{"compound": "rhombohedral GaZnPtSr", "space_group": "R3m, #160", "method": "r²SCAN", "color coordinate L*": 84, "a* value": -3, "CIE b*": 18, "chroma in the CIE L*a*b* colour space": 19}
{"compound": "tetragonal Bi8Ag3Ca4", "space_group": "P-4m2, #115", "method": "r2SCAN+rVV10", "heat of formation [eV/atom]": -0.4}
{"compound": "trigonal C4H8CdF4MoN2O4", "space_group": "P3221, #154", "method": "r2SCAN+rVV10", "calculated bandgap energy [eV]": 3.2}
{"compound": "BaFe(BO3)2", "space_group": "P-1", "method": "r2SCAN+U", "modulus of elasticity in shear [GPa]": 37.8, "Young's modulus of elasticity [GPa]": 100, "Poisson ratio (ν)": 0.33, "mass density [g/cm³]": 4.25, "bulk modulus (K) [GPa]": 88.4, "universal anisotropy index A^U": 3.0}
{"compound": "monoclinic SnCaBa2S4", "space_group": "P2/m, #10", "method": "r2SCAN+rVV10", "hole effective mass at 6 degrees from the direction perpendicular to the ab plane [m0]": 0.44, "hole eff. mass (6° from a) [m0]": 0.84, "b-axis hole mass m_h,b [m0]": 0.97}
{"compound": "orthorhombic GaAg", "space_group": "Pnma, #62", "method": "r²SCAN", "unscreened intraband plasma energy [eV]": 5.90, "smallest eigenvalue of the unscreened plasma frequency tensor [eV]": 4.52, "energy of the lowest-lying plasmon [eV]": 11.75, "plasmonic quality factor −ε_1/ε_2 at 633 nm": 0.64, "absorptance averaged over the solar spectrum in the opaque limit [%]": 28, "visible light transmittance of a 10 nm film [%]": 14}
{"compound": "monoclinic In2Au2Ba", "space_group": "C2/m, #12", "method": "r²SCAN", "5d-projected local density of states at the Fermi level per eV per barium atom": 0.63, "5d-projected local density of states at the Fermi level per eV per gold atom": 0.083, "5s-projected local density of states at the Fermi level per eV per indium atom": 0.074, "5p-projected local density of states at the Fermi level per eV per indium atom": 0.65}
{"compound": "tetragonal AlAuTi2", "space_group": "P4/mmm, #123", "method": "r²SCAN", "unsigned quadrupole coupling constant (QCC) of Al [MHz]": 8.80, "max. NQR freq. (Al) [MHz]": 2.64}
{"compound": "hexagonal BiTeCl", "space_group": "P63mc, #186", "method": "r2SCAN+rVV10 shifted to the HSE06 gap", "n(E ⊥ c) at 589 nm": 3.67, "refractive index at 589 nm for light polarized along c": 3.14}
{"compound": "cubic GaIrRhFe", "space_group": "F-43m, #216", "method": "r²SCAN", "Fe–Ir nearest-neighbor distance [angstrom]": 2.60, "Fe–Rh nearest-neighbor distance [angstrom]": 2.60, "Rh–Ga nearest-neighbor distance [angstrom]": 2.60}
{"compound": "hexagonal In5Ir6B2", "space_group": "P-62m, #189", "method": "r²SCAN", "N(E_F) including spin-orbit coupling [per eV per atom]": 0.58}
{"compound": "Ba2MgPt3Ga4", "space_group": "P-4m2", "method": "r²SCAN", "imaginary part of the interband dielectric function at 0.5 eV": 77, "imaginary part of the interband dielectric function at 0.75 eV": 44, "imaginary part of the interband dielectric function at 1 eV": 28, "imaginary part of the interband dielectric function at 1.25 eV": 19, "imaginary part of the interband dielectric function at 1.5 eV": 21, "imaginary part of the interband dielectric function at 2 eV": 15}